Simulation summary

shorted metal-ferroelectric-metal structure of Pca2_1 HfO₂(001) with Mo(110) as top and bottom electrodes, 8 cation planes thick, bcc Mo strained to fit the film, abrupt single-domain model, polarization counted from cubic fluorite, with 1/2 O added for each outermost cation at its top interface, polarized away from the top interface, planes counted from the interface that the polarization points away from
functional: r2SCAN+rVV10
remark: not checked against measurements
mean net Bader charge on the cations of cation layer 7: 2.65 e
mean net Bader charge on the cations of cation layer 8: 2.29 e

(001)-oriented ferroelectric BaTiO₃ film (P4mm) sandwiched between short-circuited VN(001) electrodes, 16 cation planes thick, ending in TiO2 below and BaO above, rock-salt VN strained to fit the film, abrupt single-domain model, polarized away from the top interface, planes counted from the interface that the polarization points away from
functional: r2SCAN+rVV10
remark: not checked against measurements
mean net Bader charge on the cations of cation layer 7: 1.56 e
mean net Bader charge on the cations of cation layer 8: 2.28 e
mean net Bader charge on the cations of cation layer 9: 1.56 e
mean net Bader charge on the cations of cation layer 10: 2.28 e
mean net Bader charge on the cations of cation layer 11: 1.56 e
mean net Bader charge on the cations of cation layer 12: 2.28 e

hexagonal wurtzite Al₀.₈₆B₀.₁₄N(0001) slab between the Si-terminated (111) surfaces of two CoSi₂ electrodes shorted together, 8 cation planes thick, ordered alloy with zigzag chains of the rarer cation, fluorite-type CoSi2 strained to fit the film, abrupt single-domain model, planes counted from the interface that the polarization points away from
functional: r2SCAN+rVV10
remark: not checked against measurements; the electrode is strained by up to 7.1%; an electrode reconstructed
mean net Bader charge on the cations of cation layer 7: 2.37 e
mean net Bader charge on the cations of cation layer 8: 2.25 e